DFT results

Within DFT-LDA, the (001) surface of Ti6AuGa5 (Immm) (17.7 Å film) is found to have a work function of 4.04 eV. Within r2SCAN+rVV10, the (001) surface plane of Sn₃Se₄ (C2/m, No. 12) (6.2 Å film) is found to have an ionization potential of 5.07 eV. CuAu₅Sn₄ (I4, No. 79) was studied in PET-MAD-S 1.6 (machine-learned potential), where its volume equals 20.9 Å³/atom. Within TM, a H dopant on a N site (site 6 of 6) in HfZr₄NbN₆ (P3m1, No. 156) (1 in 18) is found to have a density of states within about 0.4 eV of the Fermi level of 0.319 states/eV per atom. Neutral O in an interstitial position in BaCuAs (P2₁3, No. 198) (24-atom cell, from the pure elements) was studied in MACE-MPA-0 (machine-learned potential), where its formation energy equals -2.90 eV. Within optB86b-vdW, a Ga dopant on an As site in CaNi₂SiAs (I4mm, No. 107) (1 in 5) is found to have a density of states within about 0.4 eV of the Fermi level of 0.604 states/eV per atom. Within DFT (PBEsol), PtCu₂Ni₄ (P-1, No. 2) is found to have a formation energy of -0.01 eV/atom. Within HSE06 hybrid DFT, B₂CSe (I-42d, No. 122) is found to have a median energy of the optical transitions of 7.912 eV. A Pb dopant on an In site in InAl₂As₃ (Pmn2₁, No. 31) (1 in 4) was studied in DFT (PBEsol) (remark: doubtful), where its substitution energy equals 1.25 eV. Within PET-MAD-S 1.6 (machine-learned potential), Al5PAs4 (Imm2) is found to have a bulk modulus of 70 GPa. Within DFT-LDA, the (11-20) surface plane of Cd₄ZnSe₅ (R3m, No. 160) (4.2 Å film) is found to have an electron affinity of 3.94 eV. Within r2SCAN meta-GGA, a (100) thin film of YPdAs (about 14 Å thick (on the ordered crystal's own axes), with Lu for the outermost Y) is found to have a work function of 2.69 eV. Sc₄AlInN₆ (Cmmm, No. 65) was studied in r2SCAN meta-GGA, where its formation energy equals -1.59 eV/atom. Zn₃Si₂GeP₆ (C2, No. 5) was studied in MACE-MPA-0 (machine-learned potential), where its transverse speed of sound in a polycrystal equals 3.265 km/s and its elastic Debye temperature equals 400.3 K. Within r2SCAN meta-GGA, a neutral Nb vacancy defect in Be₁₂Nb (I4/mmm, No. 139) (52-atom cell, Nb-rich) is found to have a formation energy of 4.15 eV. A neutral Ti vacancy defect in Ti₂Pt₂Pd (P4/mbm, No. 127) (30-atom cell, from the pure elements) was studied in PET-OMat-S (machine-learned potential), where its formation energy equals 2.65 eV. Within r2SCAN meta-GGA, WFe5Al4 (P4/mmm) (remark: doubtful: it relaxed to a cell whose proportions differ from the given one's by over 8%) is found to have an elastic constant C44 of -47.15 GPa and a largest spin moment on one atom of 2.325 μB. Within r2SCAN meta-GGA, BaSn3S4 (Pm) is found to have a lattice constant a of 4.561 Å, a lattice constant b of 4.094 Å and a lattice constant c of 11.60 Å. Within HSE06 hybrid DFT, the (100) surface of ScPtAg (P4/nmm) (8.7 Å film) is found to have a work function of 3.76 eV. Within DFT (PBEsol), a neutral Co vacancy in TbCoC (P42/mmc) (24-atom cell) is found to have a density of states within about 0.4 eV of the Fermi level of 2.730 states/eV per atom, a spin polarisation near the Fermi level of -80.72 %, a net spin moment of the cell of 49.84 μB and a largest spin moment on one atom of 5.940 μB. The (110) surface plane of MnGaB (Cmmm, No. 65) (8.3 Å film) was studied in HSEsol, where its magnetic moment equals 0.86 μB/atom. A neutral Hf vacancy defect in Hf₆N₂O (P-31m, No. 162) (27-atom cell) was studied in DFT (PBEsol), where its density of states within about 0.4 eV of the Fermi level equals 0.647 states/eV per atom. YZr₂Ni₉ (R-3m, No. 166) was studied in r2SCAN meta-GGA, where its volume equals 13.4 Å³/atom. Within DFT (PBEsol), the (010) surface plane of CrRu₅ (Cm, No. 8) (8.0 Å film) is found to have a mean distance to the nearest neighbour of 2.489 Å, a distance between the film's outermost nuclei of 6.557 Å and a shortest distance between two atoms of 2.318 Å.